Calculated properties

| Crystal | Space group | Method | Calculated Eg^dir (with SOC) [eV] |
|---|---|---|---|
| Ag₂BaTe₂Se₆ | P1̄, No. 2 | r²SCAN+rVV10 | 0.94 |